DFT results

Task: estimate the RPBE + transition-state theory with r²SCAN vibrations result for the Re-Al compound Re2Al (space group I4/mmm) (0.2 at.% Al-rich) (remark: the same calculation in r2SCAN missed its lab check on diffusion in compounds; a lower path may exist).
Answer: Arrhenius activation energy at 300 °C of the net-transport (not tracer) diffusivity of Re (in the basal plane) 3.28 eV, log10 of the net-transport (not tracer) diffusivity of Re in cm²/s at 100 °C (in the basal plane) -47.6, log10 of the net-transport (not tracer) diffusivity of Re in cm²/s at 300 °C (in the basal plane) -32.2 and log10 of the net-transport (not tracer) diffusivity of Re in cm²/s at 400 °C (in the basal plane) -27.9